Simulation summary

[DFT (r2SCAN)] a-ScO (atomic ratio Sc:O = 40:60), point defect C_i, averaged over sites, EF = E_VBM, μC = E(graphite) per atom (remark: the same calculation in HSE06 failed its lab check; a learned potential made the glass): ΔEf (charge state +4) = -5.20 eV, ΔEf (charge state +3) = -2.38 eV, ΔEf (charge state +2) = -1.00 eV, ΔEf (charge state +1) = 1.83 eV, ΔEf (charge state 0) = 4.44 eV, ΔEf (charge state -1) = 7.09 eV